Simulation summary

r2SCAN meta-GGA run on antifluorite dicalcium silicide finished: electrons per atom (filled shells, Si 3p) = 4.5, band centre from the valence band top (filled shells, Si 3p) = -0.54 eV
r2SCAN meta-GGA run on Mg2Cu2Al [Immm] finished: electrons per atom (filled shells, Cu 3d) = 9.8, band centre from the Fermi level (filled shells, Cu 3d) = -3.52 eV, electrons per atom (filled shells, Al 3p) = 3.3, band centre from the Fermi level (filled shells, Al 3p) = -3.03 eV
r2SCAN meta-GGA run on Cu4AuAl [No. 12] finished: electrons per atom (filled shells, Cu 3d) = 9.8, band centre from the Fermi level (filled shells, Cu 3d) = -3.13 eV, electrons per atom (filled shells, Au 5d) = 9.7, band centre from the Fermi level (filled shells, Au 5d) = -5.55 eV, electrons per atom (filled shells, Al 3p) = 2.8, band centre from the Fermi level (filled shells, Al 3p) = -4.14 eV
r2SCAN+rVV10 run on Sb7O6F9 [No. 39] finished: electrons per atom (filled shells, Sb 5s) = 1.6, band centre from the valence band top (filled shells, Sb 5s) = -5.87 eV, electrons per atom (filled shells, Sb 5p) = 1.4, band centre from the valence band top (filled shells, Sb 5p) = -3.90 eV, electrons per atom (filled shells, O 2p) = 5.0, band centre from the valence band top (filled shells, O 2p) = -3.08 eV